First-principles data

rev-vdW-DF2 predicts that hexagonal InB<sub>3</sub>N<sub>2</sub>P<sub>2</sub> [P-6m2] has a mass per unit volume of 3.260 g/cc, a ⟨d<sub>NN</sub>⟩ of 1.860 Å, an a-axis length of 3.222 Å and a mean In-site bond distance (CN = 3) of 1.860 Å.
PBEsol predicts that hexagonal ordered Hf<sub>0.5</sub>Zr<sub>0.5</sub>N [P-6m2] (-1.2% (0001) biaxial strain) has a lattice strain perpendicular to the (0001) planes of 0.618 %.
PBEsol predicts that rhombohedral Nb<sub>2</sub>FePt<sub>3</sub> [R-3m] (remark: not the ground state) has a net magnetic moment μ of 0.4 Bohr magnetons per atom.
SevenNet-l3i5 (machine-learned potential) predicts that orthorhombic Cs<sub>2</sub>Pt<sub>3</sub>S<sub>2</sub>Se<sub>2</sub> [Fmm2] (+3% [100] uniaxial strain) has a lowest zone-centre optic mode frequency (negative when imaginary) of 31.86 1/cm.